initially unpassivated copper (100) surface with iodine adsorbed to an areal density of 1.0 atoms/nm², removal of one surface atom as CuI(g), 1.01 nm² surface cell / rev-vdW-DF2//r2SCAN+rVV10 (remark: not checked against measurements; an upper bound) / energy of removal at the most favourable site found, using surface ligands where any are needed: 4.06 eV
H loss from cyclic C(CH2CH3)CH2CH2CH2CH2* to cyclic C(CH2CH3)CH2CH2CH2CH* and adsorbed H on Al-terminated RuAl(100) / harmonic transition-state theory on RPBE//rev-vdW-DF2 / log₁₀ of the forward rate constant k_f (s⁻¹) at 200 °C: 3.0 / log₁₀ of the forward rate constant k_f (s⁻¹) at 300 °C: 4.9 / log₁₀ of the forward rate constant k_f (s⁻¹) at 400 °C: 6.2 / 300 °C reverse rate constant per site at unit coverages, log10(k/s⁻¹): 6.4
formation of MoCl4 and CH3Cl from MoCl5 and CH3 via gas-phase abstraction / r2SCAN-D4//ωB97X-D3(BJ) (remark: the same calculation in ωB97M-V missed its lab check on transition metals' reaction enthalpies) / H(products) − H(reactants) at 298 K: -133.0 kJ mol⁻¹
4H-silicon carbide (space group P6_3mc), V_Si defect, 4H polytype, charge -2, spin 1, on the quasi-cubic site of Si, about Cs symmetry, nucleus: C with 3 Si at 1.83 Å, with the most spin / HSE06 (remark: not fully relaxed) / isotropic HFCC for ¹³C: 60.7 MHz / ¹³C anisotropic hyperfine parameter b (A∥ = a + 2b): 25.8 MHz / N↑ − N↓ in the atom's Voronoi cell: 0.595 electrons / integrated s spin density inside the atomic PAW sphere: 0.027 electrons / p-orbital spin population in the atom's PAW sphere: 0.294 electrons
interstitial-type H defect near the boundary of non-crystalline SiO2 on non-crystalline InGaZnO4, 1.9 Å from interface 2 in a-InGaZnO4, bonded to 1 O for q = +1 and to 1 Zn for q = -1, E_F at the VBM of a-InGaZnO4, relative to H2 molecules / HISS (remark: one site in one model; the H stays a proton, with its electrons on the stack's own atoms; not checked against measurements) / formation energy of the defect with charge q = 0: 1.22 eV
cyclo[CCCH2CHCCCHCH2](ads) → CCHCH2CCCH2CHC(ads) on Rh(211) / r2SCAN+rVV10//rev-vdW-DF2 (remark: the same calculation in rev-vdW-DF2 missed its lab check; the slab's lower magnetic state isn't used) / activation energy (E_a) relative to the adsorbed reactant state: 0.91 eV
Mo6LiS8 (space group R-3), r2SCAN-optimized geometry / r2SCAN / mean Fermi velocity v_F: 2.23 ×10⁵ m/s
Al (space group Fm-3m), Ag on Al's site next to a vacancy of Al, in the lowest form on its migration path / PBEsol (remark: this method missed its lab check) / lowest eigenvalue of the elastic dipole tensor (positive for lattice expansion): -3.1 eV / P_2, elastic dipole tensor eigenvalue with P_1 ≤ P_2 ≤ P_3 (positive for expansion): -2.4 eV / maximum eigenvalue of the elastic dipole tensor P_ij (positive = expansive): -2.2 eV